Q: What does r2SCAN give for FeCo₂Zn [No. 225]?
A: The calculated band gap is 0.00 eV.

Task: estimate the r2SCAN result for Lu2MnSi4 [Amm2].
Answer: heat of formation -0.49 eV per atom